Calculated properties

Q: What does HISS + one-dimensional multiphonon theory with HSE06 coupling give for Mg on Hf's site next to a vacancy of O in monoclinic HfO2 (P21/c) (on the O site with 3 Hf neighbours at a mean 2.08 Å, net spin 1 μB at charge +1 and 0 μB at charge 0) (remark: one charge is never the lowest (negative U); the host also self-traps holes; near or past the s-wave limit, so it only shows fast capture; such values missed their lab check badly, and real capture can be far faster)?
A: The direct multiphonon hole capture cross-section at 300 K, charge state 0 is 4.6e-14 cm².

Q: What does r2SCAN give for P-for-Si substitutional defect at the coincidence heterointerface between C54 TiSi₂(001) and bcc Ta(110) (substituting for Si 3.5 Å from the interface plane, one solute atom per 1.18 nm², matched at 6:15 surface cells, rotated by 10.7°, Ta strained by 1.6% and 0.2%, with a the shortest axis and c the longest) (remark: not checked against measurements; an idealized interface, with no sites tried inside the Ta)?
A: The solute binding energy relative to a substitutional site in bulk TiSi₂, negative if bound is -0.22 eV.

Task: estimate the ωB97M-V//r²SCAN+rVV10 result for the reaction Sr* + F* + CF3COOH(g) → Sr(CF3COO)* + HF(g) at a top Sr atom (originally bonded to 7 F) on SrF₂(111) surface (in-plane supercell area: 1.29 nm2) (remark: not checked against measurements).
Answer: ligand uptake energy (negative = exothermic) -0.15 eV

Q: What does HSE06 give for a N_O-Zn_In pair in bixbyite indium sesquioxide (charge +1, spin 1/2, on the In site with 6 O at a mean 2.19 Å, about C1 symmetry, nucleus: In with 5 O at 2.12 to 2.24 Å and 1 N at 2.29 Å, 2.29 Å from the atom with the most spin) (remark: the isotropic part lacks core polarization)?
A: The isotropic hyperfine coupling constant a_iso for ¹¹⁵In is -105 MHz and the anisotropic ¹¹⁵In hyperfine interaction constant b (A∥ = a + 2b) is 3.09 MHz.

Task: estimate the r2SCAN result for an extra Rh atom in amorphous La2O3 (charge +1, mean over cells' lowest sites) (remark: this method missed its lab check; a learned potential made the glass).
Answer: nearest-neighbor distance of Rh 2.06 Å

Q: What does ωB97M-V/C-PCM//B3LYP-D4 give for the aqueous cleavage of the Ge-Si bond of Ge(SiH3)2(OH)-SiH3 (a cluster model of SiGe) by NH2O⁻ (3 further explicit waters, etchant at 1 mol/L, associative path) (remark: this method missed its lab check)?
A: The ΔGRC relative to isolated reactants (T = 25 °C) is -4.3 kJ/mol, the ΔG at 25 °C from the separated reactants to the first transition state (Ge–O bond formation with hydrogen transfer) is 15.0 kJ/mol, the ΔG for forming the first intermediate, an adduct, from the separate reactants at 25 °C is 10.4 kJ/mol, the G_rel of intermediate 2 after bond scission and attachment of a new group to the center (25 °C, reference: separated reactants) is 62.7 kJ/mol, the relative Gibbs energy of the third transition state (hydrogen transfer, 25 °C, separated reactants = 0) is 76.6 kJ/mol and the ΔG of the product complex vs. separated reactants (25 °C) is -3.1 kJ/mol.

Task: estimate the PBEsol on rescaled r²SCAN geometries result for a self-supporting film (orientation (100), thickness 0.69 nm) of tetragonal NbAs (niobium arsenide) (I4₁md) (4-atomic-layer slab, ordered Cl adsorption on the top side at a coverage of 2.4 × 10¹⁴ atoms/cm²) (remark: this method missed its lab check on elements' work functions).
Answer: (Φ_top + Φ_bottom)/2 4.50 eV

Q: What does optB88-vdW on rev-vdW-DF2 geometries give for an ordered monolayer of the carboxylic acid C9H18O2 (R-COOH → RCOO* + ½ H2, R = octyl) on bare Pd(111) substrate (2-molecule cell, 4.36 molecules/nm²) (remark: not checked against measurements; r2SCAN+rVV10's magnetism here may be an artefact; noisy by about 0.05 eV)?
A: The WF of the uncoated surface is 5.57 eV.